Calculated properties

amorphous indium gallium oxide with an atomic In:Ga ratio of 2:1, O atom (bonded to 2 In and 2 Ga; 3.89 Å from the defect) at interstitial H (charge -1; as a hydroxyl; nearest metals Ga at 2.3 Å, In at 2.6 Å, Ga at 2.7 Å, In at 3.0 Å and Ga at 3.5 Å); HSE06 on r²SCAN geometries (remark: such values missed their lab check; a learned potential made the glass; it may ionize in a larger cell; metals trap two of the electrons, and in HSE06 such forms are almost never as stable as charge +1; includes a lasting rearrangement of the glass); ¹⁷O quadrupolar coupling constant C_Q: 4.34 MHz
amorphous InGaZnO4 with a low mass density of 5.53 g cm⁻³, O atom (neighbours Ga at 1.83 Å (which has 4 O), Ga at 1.92 Å (4 O), In at 2.06 Å (5 O); 1.38 Å from the defect) at an O vacancy (charge +2; the missing O was bonded to 1 In, 2 Ga and 1 Zn; nearest metals Ga at 2.1 Å, Ga at 2.2 Å, In at 2.5 Å, Zn at 2.8 Å and Ga at 3.7 Å); r2SCAN meta-GGA (remark: such values missed their lab check; a learned potential made the glass); ¹⁷O quadrupolar coupling constant C_Q: 4.65 MHz; asymmetry parameter η of the electric field gradient tensor: 0.17